r2SCAN+rVV10 run on magnesium mercury zinc sulfide MgHg₂ZnS₄ in R3m finished: average volume per atom = 23.1 A^3/atom
BLYP run on lead tin sulfide Pb₂SnS₃ in Immm, +1% (010) biaxial strain finished: average volume per atom = 28.7 A^3/atom